We ran rev-vdW-DF2 on solid Gd(C10H10F7O2)3(bipy) (C10H10F7O2 has SMILES CC(C)(C)C(=O)C=C([O-])C(F)(F)C(F)(F)C(F)(F)F) (molecular solid, P21/c, 4 f.u. per primitive cell, assumed isostructural with the dysprosium analogue) and found that its density ρ is 1.723 g/cm³ and its unique-axis lattice constant is 20.434 angstrom. We ran PBEsol on amorphous Ni30Al45C25 (melt-quenched) (remark: some light atoms bonded to each other; not fully relaxed; a learned potential made the glass) and found that its density (ρ) is 4.53 g/cm³. When tetragonal (P42/nmc) HfO2 with Y on 12.5% of the cation sites, Ge on 6.25% of the cation sites and compensating vacancies on 3.12% of the O sites (stress-free, one quasi-random Hf26Y4Ge2O62 cell) is calculated with r2SCAN+rVV10 (remark: the tetragonal cell is distorted, and is tetragonal only on average), the density ρ is 9.576 g/cm³ and the effective polar phonon wavenumber is 238 cm⁻¹. We ran PBEsol on the amorphous phase of Ni36Al54C10 (liquid-quenched) (remark: some light atoms bonded to each other; not fully relaxed; a learned potential made the glass) and found that its density (ρ) is 4.86 g/cm³. We ran PBEsol on Mg randomly substituted for Rh in rhodium metal (Rh) (Fm-3m, no. 225) (concentration of 12.0 per 100 host sites) and found that its density ρ is 11.3 g/cm³ and its volume change relative to the perfect crystal with the same number of lattice sites (uncertainty at least 0.5 percentage points) is 2.0 %.